Calculations on VCo2Zn (space group Fm-3m, No. 225) with DFT-r2SCAN yield an elastic shear modulus of 108 GPa, a Young modulus of 271 GPa, a ν of 0.26, a mass density of 8.34 g/cm^3, an incompressibility K of 187 GPa and an elastic anisotropy (universal index) of 0.60.

With DFT-r2SCAN, we obtain for Ni2IrTe4 (space group C2/m) an abs. cross section per particle volume (small sphere in water, 400–700 nm) of 19 μm²/μm³ and an abs. cross section per particle volume (small sphere in water, 700–1350 nm) of 5.2 μm²/μm³.

With DFT-r2SCAN, we obtain for Fr2GaF5 (space group P4/mmm) an enthalpy of formation of -3.0 eV per atom.

Calculations on ordered SnTe0.5Se0.5 (space group R-3m, No. 166) with r²SCAN+rVV10 yield an electronic DOS at the Fermi energy of 0.006 per eV per atom.